[r²SCAN+rVV10//rev-vdW-DF2] (CH3)2NNH2* → CH3N(CH2)NH2* + H* on Mo(110) precovered with 5.3 Br/nm², slab area 1.12 × 10⁻¹⁴ cm² per cell (remark: the same calculation in rev-vdW-DF2 missed its lab check on clean surfaces' barriers; any barrier to entering the layer is left out): transition-state energy relative to the gas-phase reactant = -0.71 eV
[optB88-vdW//rev-vdW-DF2] decomposition of adsorbed Ir(CH2CHCH2)(CO)3 to adsorbed Ir(CO)3 and adsorbed CH2CHCH2 on Ir(211) with 7.7 preadsorbed O atoms per nm², slab area 1.82 × 10⁻¹⁴ cm² per cell (remark: the same calculation in rev-vdW-DF2 missed its lab check on clean surfaces' barriers; the barrier may be too high, as the path starts above the reactants' lowest state; a lower path may have been missed): transition-state energy relative to the gas-phase reactant = -1.09 eV
[optB88-vdW//rev-vdW-DF2] reaction Ru(cymene)(chd)* → Ru(cyclo[C(CH(CH2)(CH3))CHCHC(CH3)CHCH])(chd)* + H* on Ru(10-15) precovered with 0.6 cymene per nm², 1.69 nm² cell, chd: 1,3-cyclohexadiene, cymene: p-cymene (remark: the same calculation in rev-vdW-DF2 missed its lab check on clean surfaces' barriers; the search may have missed a lower arrangement of the layer): transition-state energy relative to the gas-phase reactant = -4.35 eV, transition-state destabilization relative to the clean surface, both energies referenced to the gas (positive = less stable) = 0.36 eV
[rev-vdW-DF2] elementary step RhF6* → RhF5* + F* on C2H5-covered Rh(111) with 5.0 preadsorbed C2H5 per nm², slab area 1.01 × 10⁻¹⁴ cm² per cell (remark: this method missed its lab check on clean surfaces' barriers; any barrier to entering the layer is left out): transition-state energy relative to the gas-phase reactant = -3.56 eV